First-principles data

According to r2SCAN+rVV10, the etch step (*O)2SiF2 + H2O(g) + H2O(g) → (*O)SiF2(OH) + *OH + H2O(g) (H2O breaking the Si-O back bond, with a second H2O as the proton's relay; once the site has reacted with 1 HF) on amorphous SiO2 with 4.1 OH per nm² (at the Si that starts bonded to F at 1.57, F at 1.58, O at 1.60 and O at 1.61 Å, whose 1.61 Å bond breaks, 1.45 nm² cell) (remark: one patch of a glass that a learned potential made; one site of one small amorphous model; the surface is metastable, as it has a lower form) has a ν_imag(TS) (lower bound) of 329 cm-1.